First-principles data

Calculations on SrAu₄S₃ [No. 11] with r²SCAN+rVV10 yield a net magnetic moment of 0.00 μB per atom.
With AFQMC on cohesion (with the RPA's size correction), we obtain for PbSnMoO6 [P3] a cohesive energy by AFQMC of 5.03 eV per atom and a share of the cohesive energy that comes from correlation of 56 %.
With DFT-r2SCAN, we obtain for Ca₂RuIn [No. 160] a net magnetic moment of 0.01 μB per atom.
With DFT-r2SCAN, we obtain for Zr2Fe [I4/mmm] a largest atomic moment of 1.92 μB, a magnetisation of 0.30 T, a size of the spin polarisation at Fermi level of 44 % and a lead of parallel spins over the best other order of 10.8 meV per magnetic atom.
With DFT-r2SCAN, we obtain for Li₂P₄S₁₁ [No. 5] a net magnetic moment of 0.00 μB per atom.
Calculations on Ru₂SO₆ [No. 2] with r²SCAN+rVV10 yield a density of 5.05 g/cm³, an energy above competing phases of 72 meV/atom, a cohesive energy of 4.88 eV/atom and a states at Fermi level of 0.21 per eV per atom.
With PBEsol+DMFT at 600 K with a fixed double counting, we obtain for CoPd₇S₂ [No. 1] (double counting: fixed, bands: pbesol, kelvin: 600) a magnetic ions' share of the states at the poorer edge of the gap by DMFT, taken as 0 if there is no gap or a wide band sets it of 0.00 %.
Calculations on LaCd₂ [No. 191] with DFT-r2SCAN yield a volume of 26.8 Å³ per atom.
With DFT-r2SCAN, we obtain for MgSb2S4 [Fd-3m] a density of 3.79 g/cm³, an energy above competing phases of 119 meV/atom and a cohesive energy of 3.25 eV/atom.
Calculations on ZrAg₄As₃ [No. 6] with PET-MAD, harmonic, on a structure that the potential relaxed and DFT didn't yield a lowest optical phonon at Γ (negative if imaginary) by a learned potential of -13 cm⁻¹, a highest phonon at Γ without the LO shift by a learned potential of 255 cm⁻¹, a lowest phonon among the waves that double the cell (negative if imaginary) by a learned potential of -13 cm⁻¹, a most imaginary phonon (negative, or 0 if there is none) by a learned potential of -13 cm⁻¹ and a top of the phonon spectrum by a learned potential of 255 cm⁻¹.
Calculations on ScMo₂Co₃Ge₃ [No. 44] with r²SCAN+rVV10 yield a bulk modulus of 185 GPa.
Calculations on CdCN₂ [No. 166] with AFQMC on cohesion (against r²SCAN) yield a correction by AFQMC to the cohesive energy of -0.07 eV per atom.
With r²SCAN+U, we obtain for MgNiMnO4 [Cmmm] a shear modulus of 89 GPa and a Young's modulus of 222 GPa.
Calculations on Na₃MoN₃ [No. 7] with SCAN yield a volume of 15.4 Å³ per atom.
With r²SCAN+DMFT at 600 K with a fixed double counting, paramagnetic, we obtain for CoTe [No. 12] (double counting: fixed, bands: r2scan, kelvin: 600) a paramagnet's gap by DMFT of 0.0 eV, a mass enhancement by DMFT of 1.50, an electronic heat capacity coefficient γ by DMFT, per formula unit of 10.0 mJ/(mol K²), a paramagnet's largest lasting local moment along one axis by DMFT of 0.36 μB and a largest instantaneous local moment along one axis by DMFT of 1.51 μB.
Calculations on Hf3P2S3 [C2/m] (no spin) with r²SCAN+rVV10 yield a density of 6.96 g/cm³, a cohesive energy of 5.99 eV/atom and a states at Fermi level of 0.282 per eV per atom.